Calculated properties

GGA-PBE gives infinite-layer CoCaO₂ [P4/mmm, tetragonal] a minimum optical phonon frequency ω_min at the Γ point (imaginary modes negative) of 185.2 cm-1.